Calculated properties

When Ca5SiSb2 (Pnma) is calculated with r2SCAN+rVV10, the volumetric mass density is 3.27 g/cc, the E_compound − E_competing phases is 9 meV atom⁻¹ and the cohesive energy per atom is 3.68 eV/atom.
We ran r2SCAN on α-LiAlO₂ (R3̄m, no. 166) and found that its volumetric mass density is 3.43 g/cc and its E_compound − E_competing phases is -86 meV atom⁻¹. In the lab, it shows a density of 3.401 g/cm³ (α).
When Tl₂CdGeSe₄ (I4̄2m, no. 121) is calculated with r2SCAN+rVV10, the volumetric mass density is 7.01 g/cc, the E_compound − E_competing phases is -21 meV atom⁻¹ and the cohesive energy per atom is 3.14 eV/atom. Experimentally, it has a density of 6.995 g/cm³ (tetragonal, calculated from X-ray lattice parameters).
When TlF (I4/m, no. 87) is calculated with r2SCAN+rVV10, the volumetric mass density is 7.72 g/cc, the E_compound − E_competing phases is 69 meV atom⁻¹ and the cohesive energy per atom is 3.44 eV/atom. In experiments on TlF (Pbcm), the cohesive energy is 582 kJ/mol, or 3.02 eV per atom (heats of formation). In experiments on TlF (α), the density is 8.36 g/cm³.
When Y2Co2Al (Immm) is calculated with r2SCAN, the volumetric mass density is 5.60 g/cc, the E_compound − E_competing phases is 5 meV atom⁻¹, the cohesive energy per atom is 4.53 eV/atom and the D(E_F) is 0.42 per eV per atom.
When TiZnGa₂ (P4₂/mmc, no. 131) is calculated with r2SCAN, the volumetric mass density is 7.07 g/cc, the E_compound − E_competing phases is -8 meV atom⁻¹, the cohesive energy per atom is 3.37 eV/atom and the D(E_F) is 0.27 per eV per atom.
We ran r2SCAN+rVV10 on LaMn₂Ge₂ (I4/mmm, no. 139) and found that its volumetric mass density is 6.71 g/cc, its E_compound − E_competing phases is -131 meV atom⁻¹, its cohesive energy per atom is 4.52 eV/atom and its D(E_F) is 0.38 per eV per atom.
When Ba₂CrO₃ (Immm, no. 71) is calculated with r2SCAN, the volumetric mass density is 5.99 g/cc, the E_compound − E_competing phases is 6 meV atom⁻¹ and the cohesive energy per atom is 5.24 eV/atom.
When CsRb₂Br₃ (P3̄m1, no. 164) is calculated with r2SCAN, the volumetric mass density is 3.43 g/cc, the E_compound − E_competing phases is 5 meV atom⁻¹ and the cohesive energy per atom is 3.02 eV/atom.
We ran r2SCAN+rVV10 on Cs₂AgAuS₂ (Pmma, no. 51) and found that its volumetric mass density is 5.46 g/cc, its E_compound − E_competing phases is 1 meV atom⁻¹ and its cohesive energy per atom is 3.30 eV/atom.
When CsMgH3 (R-3m) is calculated with r2SCAN, the volumetric mass density is 3.29 g/cc, the E_compound − E_competing phases is 13 meV atom⁻¹ and the cohesive energy per atom is 2.20 eV/atom.
We ran r2SCAN on Te2SO7 (Pmn21) and found that its volumetric mass density is 4.63 g/cc, its E_compound − E_competing phases is 32 meV atom⁻¹ and its cohesive energy per atom is 3.92 eV/atom. Experimentally, it has a density of 4.61 g/cm³ (calculated from X-ray cell).
We ran r2SCAN on Li2AgCuO4 (P2/c) (no spin) and found that its volumetric mass density is 5.09 g/cc and its cohesive energy per atom is 3.70 eV/atom.
When HgAu2S2 (Ibam) is calculated with r2SCAN+rVV10, the volumetric mass density is 9.13 g/cc and the cohesive energy per atom is 3.03 eV/atom.
When Na₃Fe₂O₆ (C2/m, no. 12) is calculated with r2SCAN, the volumetric mass density is 3.83 g/cc, the E_compound − E_competing phases is 38 meV atom⁻¹ and the cohesive energy per atom is 4.26 eV/atom.
We ran r2SCAN on LiCuMn₂N₂ (Pm, no. 6) and found that its volumetric mass density is 5.26 g/cc, its E_compound − E_competing phases is 286 meV atom⁻¹, its cohesive energy per atom is 3.81 eV/atom and its D(E_F) is 0.16 per eV per atom.
We ran r2SCAN+rVV10 on TcBr₃ (Fddd, no. 70) and found that its volumetric mass density is 5.37 g/cc, its E_compound − E_competing phases is 30 meV atom⁻¹, its cohesive energy per atom is 3.27 eV/atom and its D(E_F) is 0.20 per eV per atom.
When HeK4ZnAs2 (R-3m) is calculated with r2SCAN, the volumetric mass density is 2.43 g/cc, the E_compound − E_competing phases is 11 meV atom⁻¹ and the cohesive energy per atom is 1.83 eV/atom.
When AuCdSn (P3̄m1, no. 164) is calculated with r2SCAN, the volumetric mass density is 9.32 g/cc, the cohesive energy per atom is 2.71 eV/atom and the D(E_F) is 0.377 per eV per atom.
When Eu₃Pd₄As₄ (Pmmm, no. 47) is calculated with r2SCAN, the volumetric mass density is 8.58 g/cc, the E_compound − E_competing phases is -12 meV atom⁻¹, the cohesive energy per atom is 4.17 eV/atom and the D(E_F) is 0.65 per eV per atom.
When CaMn7O12 (Im-3) is calculated with r2SCAN+U, the volumetric mass density is 5.08 g/cc, the E_compound − E_competing phases is -6 meV atom⁻¹ and the D(E_F) is 0.12 per eV per atom.
We ran r2SCAN+rVV10 on VMnNi₂Sb₂ (P2₁/m, no. 11) and found that its volumetric mass density is 8.01 g/cc, its E_compound − E_competing phases is 148 meV atom⁻¹, its cohesive energy per atom is 4.15 eV/atom and its D(E_F) is 0.38 per eV per atom.
When MnB2O4 (Ama2) is calculated with r2SCAN+U, the volumetric mass density is 3.95 g/cc and the E_compound − E_competing phases is 72 meV atom⁻¹.
We ran r2SCAN on MgSiAs2 (P21) and found that its volumetric mass density is 3.58 g/cc, its E_compound − E_competing phases is 14 meV atom⁻¹ and its cohesive energy per atom is 3.44 eV/atom.
We ran r2SCAN on Ti₃Mo₂Os₃ (R3m, no. 160) and found that its volumetric mass density is 12.64 g/cc, its cohesive energy per atom is 6.74 eV/atom and its D(E_F) is 0.233 per eV per atom.
We ran PBE on thortveitite-type In₂Si₂O₇ and found that its volumetric mass density is 4.84 g/cc, its E_compound − E_competing phases is 5 meV atom⁻¹ and its cohesive energy per atom is 5.46 eV/atom. When it is measured, the density is 5112 kg/m³.
When Ba₃Cd₂O₃S₂ (R3m, no. 160) is calculated with r2SCAN, the volumetric mass density is 5.29 g/cc and the cohesive energy per atom is 4.32 eV/atom.
When EuFe₂Os₂B₄ (P4̄, no. 81) is calculated with PBE, the volumetric mass density is 10.79 g/cc, the E_compound − E_competing phases is 0 meV atom⁻¹, the cohesive energy per atom is 6.31 eV/atom and the D(E_F) is 0.38 per eV per atom.
We ran r2SCAN+rVV10 on YAlI (P-3m1) and found that its volumetric mass density is 4.50 g/cc, its cohesive energy per atom is 4.22 eV/atom and its D(E_F) is 0.35 per eV per atom.
We ran r2SCAN+U on FeAl3O6 (Pc) and found that its volumetric mass density is 4.34 g/cc.
When CaNiSn3 (I4mm) is calculated with r2SCAN, the volumetric mass density is 6.37 g/cc, the E_compound − E_competing phases is 55 meV atom⁻¹, the cohesive energy per atom is 3.66 eV/atom and the D(E_F) is 0.32 per eV per atom.
When Na2C2 (Cmce) is calculated with r2SCAN, the volumetric mass density is 1.63 g/cc and the E_compound − E_competing phases is 123 meV atom⁻¹. Measurements on Na2C2 (I41/acd) find a density of 1.575 g/cm³ (288 K).